DFT results

[HSE06 + one-dimensional multiphonon theory] indium gallium zinc oxide (P2/m), magnesium on the zinc site adjacent to a vacancy on the indium sublattice, with its cations ordered, on the In site with 6 O neighbours at a mean 2.19 Å, net spin 1 μB at charge -2 and 0 μB at charge -3 (remark: the same atoms are lower as another defect; the pair isn't bound at some charges; the carrier changes its orbital on the way; from an extrapolated curve; other routes probably dominate; such values missed their lab check badly, and real capture can be far faster): direct multiphonon capture cross-section at 300 K (hole capture at charge -3) = 6.3e-15 cm², direct multiphonon capture cross-section at 150 K (hole capture at charge -3) = 8.7e-15 cm², direct multiphonon capture cross-section at 450 K (hole capture at charge -3) = 5.6e-15 cm², direct multiphonon capture coefficient at 300 K (hole capture at charge -3) = 5.2e-08 cm³/s, activation energy of the capture cross-section near 300 K (hole capture at charge -3) = -0.01 eV
[HSE06 + one-dimensional multiphonon theory] ordered Hf0.5Zr0.5O2 (Pc), carbon on the oxygen site adjacent to a hydrogen interstitial, on the O site with 1 Hf + 2 Zr neighbours at a mean 2.11 Å, net spin 0 μB at charge +1 and 1 μB at charge 0 (remark: a lower electronic state was found; one charge is never the lowest (negative U); the carrier changes its orbital on the way; one vibration describes it poorly; the host also self-traps holes; such values missed their lab check badly, and real capture can be far faster): direct multiphonon capture cross-section at 300 K (hole capture at charge 0) = 4.1e-18 cm², direct multiphonon capture cross-section at 150 K (hole capture at charge 0) = 2.7e-18 cm², direct multiphonon capture cross-section at 450 K (hole capture at charge 0) = 7.4e-18 cm², direct multiphonon capture coefficient at 300 K (hole capture at charge 0) = 3e-11 cm³/s, activation energy of the capture cross-section near 300 K (hole capture at charge 0) = 0.03 eV
[HSE06 + one-dimensional multiphonon theory] 4H-carborundum, boron on the carbon site adjacent to a vacancy on the silicon sublattice, on the hexagonal site of Si and the quasi-cubic site of C, net spin 1 μB at charge +2 and 0 μB at charge +1, in a metastable form at charge +1 (remark: it has rearranged away from the named sites; a lower state was found; one charge is never the lowest (negative U); the same atoms are lower as another defect; other routes probably dominate; such values missed their lab check badly, and real capture can be far faster): direct multiphonon capture cross-section at 300 K (electron capture at charge +2) = 3.1e-22 cm², direct multiphonon capture cross-section at 150 K (electron capture at charge +2) = 2.3e-22 cm², direct multiphonon capture cross-section at 450 K (electron capture at charge +2) = 8.2e-22 cm², direct multiphonon capture coefficient at 300 K (electron capture at charge +2) = 6e-15 cm³/s, activation energy of the capture cross-section near 300 K (electron capture at charge +2) = 0.04 eV, direct multiphonon capture cross-section at 300 K (hole capture at charge +1) = 1.1e-23 cm²
[HSE06 + one-dimensional multiphonon theory] elemental silicon, substitutional tin impurity adjacent to a chlorine interstitial, net spin 0 μB at charge +1 and 1 μB at charge 0 (remark: the pair isn't bound at some charges; depends on the cell's size; from an extrapolated curve; near or past the s-wave limit, so it only shows fast capture; such values missed their lab check badly, and real capture can be far faster): direct multiphonon capture cross-section at 300 K (electron capture at charge +1) = 1.9e-12 cm², direct multiphonon capture cross-section at 150 K (electron capture at charge +1) = 3.9e-12 cm², direct multiphonon capture cross-section at 450 K (electron capture at charge +1) = 1.2e-12 cm², direct multiphonon capture coefficient at 300 K (electron capture at charge +1) = 4e-05 cm³/s, activation energy of the capture cross-section near 300 K (electron capture at charge +1) = -0.03 eV
[HISS + one-dimensional multiphonon theory with HSE06 coupling] cubic yttrium(III) oxide (Ia-3), fluorine on the oxygen site, net spin 1 μB at charge 0 and 0 μB at charge -1, in a metastable form at charge 0 (remark: it has rearranged away from the named sites; such values missed their lab check badly, and real capture can be far faster): direct multiphonon capture cross-section at 300 K (electron capture at charge 0) = 5.6e-14 cm²
[HSE06 + one-dimensional multiphonon theory] monoclinic zirconium oxide, nitrogen interstitial, net spin 0 μB at charge +1 and 1 μB at charge 0, in a metastable form at charge +1 (remark: a lower electronic state was found; one charge is never the lowest (negative U); the carrier changes its orbital on the way; one vibration describes it poorly; from an extrapolated curve; other routes probably dominate; such values missed their lab check badly, and real capture can be far faster): direct multiphonon capture cross-section at 300 K (electron capture at charge +1) = 8.1e-22 cm², direct multiphonon capture cross-section at 450 K (electron capture at charge +1) = 2.2e-20 cm², direct multiphonon capture coefficient at 300 K (electron capture at charge +1) = 5.4e-15 cm³/s, activation energy of the capture cross-section near 300 K (electron capture at charge +1) = 0.24 eV
[HISS + one-dimensional multiphonon theory with HSE06 coupling] bixbyite indium sesquioxide (Ia-3), nitrogen on the oxygen site adjacent to a vacancy on the indium sublattice, on the In site with 6 O neighbours at a mean 2.19 Å, net spin 1 μB at charge +3 and 0 μB at charge +2 (remark: it has rearranged away from the named sites; one charge is never the lowest (negative U); the same atoms are lower as another defect; other routes probably dominate; such values missed their lab check badly, and real capture can be far faster): direct multiphonon capture cross-section at 300 K (electron capture at charge +3) = 7.2e-19 cm²
[r2SCAN + one-dimensional multiphonon theory with HSE06 coupling] aluminium nitride, gold on the aluminum site, net spin 1 μB at charge -1 and 0 μB at charge -2 (remark: the carrier changes its orbital on the way; from an extrapolated curve; other routes probably dominate; such values missed their lab check badly, and real capture can be far faster): direct multiphonon capture cross-section at 300 K (hole capture at charge -2) = 2.4e-19 cm²